First-principles data

Q: What does DFT (PBE) give for GdNi2Ge2 (I4/mmm)?
A: The density of states within about 0.2 eV of the Fermi level is 0.743 states/eV per atom, the spin polarisation near the Fermi level is -15.92 % and the largest spin moment on one atom is 6.988 μB.